reaction Mo(Cp)* → Mo(cyclo[CCHCHCHCH])* + H* on Si-terminated tetragonal MoSi2(112) by optB88-vdW//rev-vdW-DF2 (remark: the same calculation in rev-vdW-DF2 missed its lab check) => activation barrier from the adsorbed reactant 2.16 eV